Calculated properties

Within r²SCAN+rVV10//rev-vdW-DF2, MoBr4 on Mo(110) with 10.7 preadsorbed CO per nm² (1.12 nm² cell) (remark: the same calculation in rev-vdW-DF2 missed its lab check on clean surfaces; it may split as it lands; a ligand has nearly left the adsorbed molecule; an adsorbed state may be short-lived; it binds differently on the clean surface) is found to have a shift in adsorption energy vs. the clean surface (positive if weaker) of 4.84 eV.
SiH2Cl on EtCp-precovered (1.9 nm⁻²) Ni/Si-terminated NiSi(111) (1.54 nm² cell) was studied in rev-vdW-DF2 (remark: this method missed its lab check on clean surfaces; the clean surface's cell may differ in width), where its shift in adsorption energy vs. the clean surface (positive if weaker) equals -0.05 eV.
SiHI2 adsorbed on the Si-terminated Mo3Si(110) surface precovered with 11.8 Si atoms/nm² (1.35 nm² cell) was studied in optB88-vdW//rev-vdW-DF2 (remark: the same calculation in rev-vdW-DF2 missed its lab check on clean surfaces; an adsorbed state may be short-lived), where its shift in adsorption energy vs. the clean surface (positive if weaker) equals 0.87 eV.
atomic H adsorbed on Ru(10-15) precovered with 1.2 chd per nm² (1.69 nm² cell, chd: 1,3-cyclohexadiene) was studied in r²SCAN+rVV10//rev-vdW-DF2 (remark: the same calculation in rev-vdW-DF2 missed its lab check on clean surfaces; the clean surface's cell may differ in width), where its shift in adsorption energy vs. the clean surface (positive if weaker) equals 0.01 eV.
COOH on Rh(111) precovered with C5HF6O2 (hfac) at 1.3 per nm² (1.57 nm² cell, hfac: hexafluoroacetylacetonate) was studied in RPBE//rev-vdW-DF2 (remark: the same calculation in rev-vdW-DF2 missed its lab check on clean surfaces; the clean surface's cell may differ in width), where its shift in adsorption energy vs. the clean surface (positive if weaker) equals -0.01 eV.
Within rev-vdW-DF2, NH2 on Ir(111) in the presence of preadsorbed Cp (1.9 × 10¹⁴ cm⁻²) (1.61 nm² cell) (remark: this method missed its lab check on clean surfaces; the layer rearranges into a lower form than its reference; the clean surface's cell may differ in width) is found to have a shift in adsorption energy vs. the clean surface (positive if weaker) of 0.30 eV.
Within RPBE//rev-vdW-DF2, a TiBr4 surface species on the silicon termination of C54-TiSi2(111) with CH3 preadsorbed at an areal density of 8.8 nm⁻² (1.36 nm² cell) (remark: the same calculation in rev-vdW-DF2 missed its lab check on clean surfaces; the surface itself rearranges; an adsorbed state may be short-lived; may include a further rebuilding of the surface; it binds differently on the clean surface) is found to have a shift in adsorption energy vs. the clean surface (positive if weaker) of -0.42 eV.
Within RPBE//rev-vdW-DF2, Si3H8 adsorbed on Si-terminated tetragonal MoSi2(112) precovered with 3.6 (Cp) per nm² (1.65 nm² cell) (remark: the same calculation in rev-vdW-DF2 missed its lab check on clean surfaces; the search may have missed a lower arrangement of the layer; the clean surface's cell may differ in width) is found to have a shift in adsorption energy vs. the clean surface (positive if weaker) of 0.08 eV.
AlH(CH3)2/RuAl(100) (Al termination, CO precoverage 11.2 nm⁻²) (1.07 nm² cell) was studied in r²SCAN+rVV10//rev-vdW-DF2 (remark: the same calculation in rev-vdW-DF2 missed its lab check on clean surfaces; an adsorbed state may be short-lived; it binds differently on the clean surface), where its shift in adsorption energy vs. the clean surface (positive if weaker) equals 1.90 eV.
Cu(dmap)2 adsorbed on Al-terminated θ-CuAl2(001) precovered with 2.7 CH3CH(CH2)CH3 per nm² (1.83 nm² cell, dmap: 1-dimethylamino-2-propoxide) was studied in r²SCAN+rVV10//rev-vdW-DF2 (remark: the same calculation in rev-vdW-DF2 missed its lab check on clean surfaces; the surface itself rearranges; the layer rearranges into a higher form than its reference, and a lower one may exist; a bond is so stretched that an adsorbate may be little more than its pieces; the search may have missed a lower arrangement of the layer; the clean surface was searched harder than the layer; it binds differently on the clean surface), where its shift in adsorption energy vs. the clean surface (positive if weaker) equals 0.35 eV.
Within r²SCAN+rVV10//rev-vdW-DF2, SiH2Cl2 adsorbed on silicon-terminated CoSi2(111) with a precoverage of 3.4 ethylcyclopentadienyl per nm² (1.49 nm² cell) (remark: the same calculation in rev-vdW-DF2 missed its lab check on clean surfaces; the layer has a lower arrangement that the search missed; the clean surface's cell may differ in width) is found to have a shift in adsorption energy vs. the clean surface (positive if weaker) of -0.05 eV.
Within r²SCAN+rVV10//rev-vdW-DF2, Si2H6 adsorbed on Co/Si-terminated CoSi(100) precovered with 8.5 Cl per nm² (1.17 nm² cell) (remark: the same calculation in rev-vdW-DF2 missed its lab check on clean surfaces; the surface itself rearranges; it may split as it lands; an adsorbed state may be short-lived; the slab's lower magnetic state isn't used; it binds differently on the clean surface) is found to have a shift in adsorption energy vs. the clean surface (positive if weaker) of 2.38 eV.